- (11-20) LaPt4CuGa2 surface (space group R-3m, No. 166), thickness t = 8.5 Å: r2SCAN E_vac − E_F 4.45 eV
- (110) Cs3H2F surface (space group I4/mmm, No. 139), thickness t = 12.2 Å: HSE06 calculated band gap E_g 3.08 eV
- Sc5Te8 (space group C2/m, No. 12), P at the Te position (P_Te) (site 2 of 3), 1 of 16 replaced: r2SCAN mean density of states in a window of roughly ±0.4 eV centred on E_F 0.364 states/eV per atom
- Bi-I, Y at a substitutional site (Y_Bi), 1 of 32 replaced: PBEsol (remark: doubtful) mean density of states in a window of roughly ±0.4 eV centred on E_F 0.288 states/eV per atom